Simulation summary

Formula; Space group; Case; Functional; Remark; Result
zinc-blende GaP; F4̄3m; Ta at the Ga position, charge 0, spin 1, about Td symmetry, nucleus: Ta with 4 P at 2.42 to 2.43 Å, part of the defect and with the most spin; DD-PBE0 on HSE06 geometries; "transition-metal guests' couplings missed their lab check; much of the isotropic part may be the PAW potential's error; the PAW potential made test molecules' isotropic parts too large; the orbital term is left out, and may be large; the isotropic part lacks core polarization"; isotropic hyperfine coupling constant of ¹⁸¹Ta -181 MHz
HfSiO4; I41/amd; Al on Si's site next to La on Hf's site, charge -1, spin 1/2, about C1 symmetry, nucleus: O with 1 Al at 1.75 Å and 2 Hf at 2.05 to 2.80 Å, with the most spin; DD-PBE0 on HSE06 geometries; -; "¹⁷O isotropic hyperfine coupling constant -42.9 MHz; electron–nuclear dipolar coupling constant T for ¹⁷O (A∥ = A_iso + 2T) -114 MHz; oxygen-17 quadrupole coupling constant (QCC) -13.5 MHz; ∫(ρ↑ − ρ↓) dV over the atom's Voronoi cell 0.728 electrons"
bare WC(0001), ending in W; -; ordered monolayer of the amine C8H19N (R-NH2 → RNH2*, R = octyl), 4.55 molecules per nm², 1 per cell; optB88-vdW on rev-vdW-DF2 geometries; "not checked against measurements; noisy by about 0.05 eV"; work function Φ of the uncoated substrate 5.07 eV
hafnium carbide (HfC); Fm3̄m; Ru diffusion via vacancies, on the Hf sublattice, in a pair with one Hf vacancy; PBEsol on r2SCAN geometries; not checked against measurements; solute–vacancy binding energy (positive = attractive) 1.19 eV
Ta; Im-3m; interstitial S at the 1/2⟨111⟩ 71° mixed dislocation, Burgers vector 1/2⟨111⟩, line along ⟨111⟩, glide plane (110), one defect per 8.5 Å of line; r2SCAN on PBEsol geometries; this method missed its lab check; binding energy to the dislocation (positive = attractive) 1.44 eV
SiO₂/Si₀.₇₅Ge₀.₂₅(001) system with the in-plane lattice parameter fixed to that of Si; -; "Ge atom (bonded to 3 Si at 2.39 to 2.47 Å; 2.1 Å from the defect's centre; 7.4 Å into the Si0.75Ge0.25 from the interface) at a Ge vacancy (charge -1; spin moment 1 μB; 6.3 Å into the Si0.75Ge0.25 from the interface) in a stack"; r2SCAN ΔSCF on HSE06 geometries; "atoms' shifts narrowly missed their lab check; one small model of the interface; the alloy is an ordered stand-in; the mean of any spin-split line"; shift in the germanium 2p core-electron binding energy from its mean inside the pristine Si₀.₇₅Ge₀.₂₅ -0.85 eV
monoclinic ZrO₂; P2₁/c; Ni at the Zr position, total spin moment of 1 μB in the -1 charge state and 2 μB in the -2 charge state; DFT-HSE06; -; "(-/2-) CTL above the VBM 1.40 eV; (-/2-) CTL below the CBM 3.89 eV"
zb-AlN:Ga,La with Ga on 12.5% and La on 12.5% of cation sites; -; relaxed lattice parameters and positions (zero stress), one Al₃₆Ga₆La₆N₄₈ SQS, no configurational averaging; HSE06 on r2SCAN+rVV10 geometries; not checked against measurements; E − Ewz 33.2 meV per formula unit
amorphous In-Zn-O with In:Zn = 5:1; -; "O atom (bonded to 3 In; 2.70 Å from the defect) at interstitial H (charge +1; as a hydroxyl; nearest metals In at 2.6 Å, In at 2.7 Å, In at 2.7 Å, In at 2.8 Å and In at 2.8 Å)"; LAK on r2SCAN geometries; "such values missed their lab check; a learned potential made the glass"; C_Q(¹⁷O) 4.34 MHz
SiH₃SiHSiH₃ adsorbed on Si-terminated IrSi(011) (b < a < c) precovered with 8.9 Cl nm⁻²; -; periodic surface cell of 1.57 square nanometres; rev-vdW-DF2; "this method missed its lab check on clean surfaces; the layer rearranges into a higher form than its reference, and a lower one may exist; an adsorbate has partly split; an adsorbed state may be short-lived"; change in adsorption energy relative to the clean surface (positive = weaker binding) 1.63 eV
clean Ru(0001); -; band of the symmetric Pt-C stretch of CH3 bonded to Pt (one mode per cell) at the reacting site after the step Pt(MeCp)Me3 → C9H15Pt* + H* (Pt(MeCp)Me3 dissociates at a C-H bond of the ring's methyl), slab model with a cell area of 1.0 nm²; rev-vdW-DF2; "not checked against measurements; the product may have lower forms"; integrated IR absorption intensity per cell, polarised along the surface normal 9.6 km/mol
wurtzite AlN; P63mc; O on N's site next to Sc on Al's site, charge 0, spin 1/2, about C1 symmetry, nucleus: Al with 4 N at 1.87 to 1.90 Å, 5.28 Å from the atom with the most spin; PBEsol on HSE06 geometries; the isotropic part lacks core polarization; "isotropic component of the aluminum-27 hyperfine interaction 38.8 MHz; ²⁷Al anisotropic hyperfine constant b (A∥ = a + 2b) 1.35 MHz"
Sn-alloyed polar Pca2₁ ZrO₂ with Sn on 6.25% of cation sites; -; film orientation (111), -2% biaxial strain, Zr₃₀Sn₂O₆₄ simulation cell, one quasi-random structure; DFT-PBEsol; not checked against measurements; "unit-cell parameter a 5.216 angstrom; b lattice parameter 5.011 angstrom; c-axis lattice constant 5.038 angstrom"
dangling bond on a silicon atom with two Si and one O nearest neighbors, in the vicinity of the HfO₂/Si(001) interface; -; 0.4 Å into the Si from interface 1, the upper (001) face of Si against HfO2, total charge 0, reaction: Si-H → H in one of that atom's back bonds; HISS + transition-state theory with a kT/h prefactor; "one path at one site in one model; the same calculation in HSE06 missed its lab check"; "lg(kf/s⁻¹), ZPE-corrected, at 125 °C -13.5; lg(kf/s⁻¹), ZPE-corrected, at 400 °C -2.5"
W; Pm3̄n; interstitial I (Iᵢ) diffusion; r2SCAN+rVV10 on rescaled r2SCAN geometries; "not checked against measurements; the small cell strains the interstitial, raising its energy; the small cell strains the saddle, raising its energy"; "3D migration energy barrier Em without zero-point correction 0.77 eV; Em for 3D diffusion (incl. r2SCAN ZPE) 0.76 eV"
adsorbate-free β-Si₃N₄(0001); -; "surface Si atom (bonded to 3 N, and to Co of the adsorbate; 0.2 Å below the adsorbate-free surface's top heavy atom) beside intact adsorbed CoCp(CO)2, adsorption density 0.67 nm⁻²"; PBEsol ΔSCF on r2SCAN+rVV10 geometries; "its lab check passed, but had no case like this; the surface is metastable, as it has a lower form"; "Si 2p3/2 core ionization energy (relative to the vacuum level of the surface with no adsorbate, calibrated using one experimental peak) 106.69 eV; ΔBE(Si 2p3/2) vs. the substrate peak -0.03 eV"
Ag-decorated Σ9 (114)[11̄0] symmetric tilt grain boundary in fcc Cu; -; substitutional at Cu site, 3.69 solute atoms/nm²; PBEsol + Landauer transport; "the same calculation in r2SCAN missed its lab check on pure metals' clean boundaries; a lower structure may exist; may not be converged"; "solute-induced increase in specific grain boundary resistance 0.015 fΩ m²; area-normalized resistance 0.133 fΩ m²; mean electron reflectance 13.1 %; Landauer G/A 0.9869 ×10¹⁵ S/m²"
cubic Y₂O₃; -; pair made of N at the O position and Si at the Y position, lowest-energy structure taken separately for each charge; DFT-HSE06; not checked against measurements; "lowest eigenvalue of the elastic dipole tensor in charge state 0 (positive for lattice expansion) -13.7 eV; middle principal value of the elastic dipole tensor Pij at q = 0 (positive = expands the crystal) -12.2 eV; largest principal value of the elastic dipole tensor in charge state 0 (positive for lattice expansion) -8.8 eV"
wurtzite GaN; -; pair made of Fe at the Ga position and a Be interstitial defect, charge +2, spin 5/2, about Cs symmetry, nucleus: N with 1 Fe at 1.95 Å and 3 Ga at 1.95 to 1.96 Å, 1.95 Å from the atom with the most spin, mean of 2 alike; r2SCAN on HSE06 geometries; -; "e²Qq/h (¹⁴N) -0.57 MHz; ∫(ρ↑ − ρ↓) dV over the atom's Voronoi cell 0.204 electrons"
Mo5Si3; I4/mcm; W5Si3-type structure, in tension along [110], other stresses relaxed; RPBE; -; "true stress in tension at 1% strain 3.29 GPa; true stress in tension at 2.5% strain 7.75 GPa; true stress in tension at 5% strain 13.9 GPa; true stress in tension at 7.5% strain 18.4 GPa; true stress in tension at 10% strain 21.6 GPa"
HfZrO4; Pc; Ga on Hf's site next to a vacancy of O, polar orthorhombic phase, Hf and Zr in alternate (001) planes, charge 0, spin 1/2, on the O site with 2 Hf and 1 Zr at a mean 2.11 Å, about C1 symmetry, nucleus: Zr with 6 O at 2.01 to 2.19 Å, 3.98 Å from the atom with the most spin; PBEsol on HSE06 geometries; "this charge is never the stable one; the isotropic part is numerically unsure by about 3 MHz; the isotropic part lacks core polarization"; isotropic component of the ⁹¹Zr hyperfine tensor -21.5 MHz
tetragonal SrTiO₃; I4/mcm; Au at the Ti position, total spin moment of 0 μB in the +1 charge state and 1 μB in the 0 charge state; HISS; "one charge is never the lowest (negative U); depends on the cell's size; may include a distortion of the host itself; such values missed their lab check"; spectral width of the emission at T = 0 K (h⁺ capture, initial q = 0) 0.61 eV
amorphous In-Ga-Zn-O (In:Ga:Zn = 5:1:3); -; "O atom (bonded to 4 In; 3.28 Å from the defect) at an O vacancy holding one H (charge +1; as H on metal; the missing O was bonded to 2 In and 2 Zn; nearest metals Zn at 1.9 Å, Zn at 2.0 Å, In at 2.2 Å, In at 2.4 Å and Ga at 3.3 Å)"; DFT-r2SCAN; "not checked against measurements; a learned potential made the glass; without the cell's charged background, about 0.2 eV higher per unit of positive charge; with the core hole its sign may differ"; "initial-state ΔBE(O 1s) vs. the O mean in the defect-free film 0.14 eV; defect-induced initial-state shift in the O 1s binding energy of the same atom 0.12 eV"
planar-constrained hexagonal h-GaN with 8.33% of the cations replaced by Li and 8.33% by Ta; -; relaxed lattice parameters and positions (zero stress), one Ga₄₀Li₄Ta₄N₄₈ SQS, no configurational averaging; DFT-PBEsol; not checked against measurements; "unit-cell parameter a 3.339 angstrom; c-axis lattice constant 4.665 angstrom"
As_Ga near the Al₂O₃/cation-terminated In₀.₅Ga₀.₅As(001) interface; -; 3.1 Å into the In₀.₅Ga₀.₅As from interface 1, the upper cation-terminated (001) face of In₀.₅Ga₀.₅As against Al₂O₃, site bonded to 4 As; DFT-HSE06; "one site in one model; shallow levels aren't counted; the defect moves or rebonds away from this site"; "thermodynamically stable charge state for EF at the In₀.₅Ga₀.₅As valence band maximum 2 e; lowest-energy charge state with the Fermi level at the In₀.₅Ga₀.₅As CBM 0.00 e"
gas-phase oxidative addition Ir(hfac)(CO) + SiH₂Cl₂ → IrH(SiHCl₂)(hfac)(CO), hfac = 1,1,1,5,5,5-hexafluoropentane-2,4-dionate; -; hfac: hexafluoroacetylacetonate; PBE0-D3(BJ)//ωB97X-D3(BJ); the same calculation in ωB97M-V missed its lab check on transition metals' reaction enthalpies; 298 K reaction enthalpy -274.2 kJ/mol
amorphous Ga-Zn-O with Ga:Zn = 2:1; -; O atom (bonded to 2 Ga and 1 Zn at 1.80 to 2.00 Å), undefected host, quenched structure no. 3; HSE06 on r2SCAN geometries; "such values missed their lab check; a learned potential made the glass"; C_Q(¹⁷O) 6.11 MHz
o-HfO₂; Pca2₁; pair made of Ti at the Hf position and a H interstitial defect, charge -3, C1 symmetry, local vibrational mode: the 2nd highest of 3; HSE06 at r2SCAN's lattice; -; mode frequency (harmonic) 1407 1/cm
intermetallic Ru₂Al₃; I4/mmm; anti-site disordering, chemical long-range order 0.90 (1 ordered, 0 random), started with aligned moments, static atoms, averaged over all directions; r2SCAN + Kubo-Greenwood on PBEsol geometries; "not checked against measurements; some moments ended antiparallel, which may not be the lowest order; this functional tends to overestimate metals' moments; relaxed without spin"; "spin-up residual resistivity (spin parallel to the initial moments) 430 μΩ cm; ρ0↓ (↓ = spin antiparallel to the starting moments) 430 μΩ cm"
layered hexagonal (held flat) AlN with In on 4.17% of the cation sites and Lu on 4.17% of the cation sites; -; stress-free, one quasi-random Al44In2Lu2N48 cell; DFT-PBEsol; the same calculation in HSE06 missed its lab check; theoretical band gap (counting any defect levels) 2.75 eV
an extra Ru atom in amorphous GeO2; -; charge +1, mean over cells; DFT-r2SCAN; "not checked against measurements; a learned potential made the glass; an electronic state is unsure"; barrier to diffuse 10 Å from its lowest-energy site 1.97 eV
ruthenium silicide (RuSi); Pm3̄m; Rh diffusion via vacancies, on the Ru sublattice, in a pair with one Ru vacancy; DFT-r2SCAN; -; "net atomic charge of Rh from Bader analysis, lowest-energy state -0.96 e; m_Rh, lowest-energy state 0 Bohr magnetons; relaxation volume Ω_rel of the lowest-energy state -4.7 Å^3; d_min(Rh-Si) in the lowest-energy configuration 2.51 angstrom; d_min(Rh-Ru) in the lowest-energy configuration 2.89 angstrom"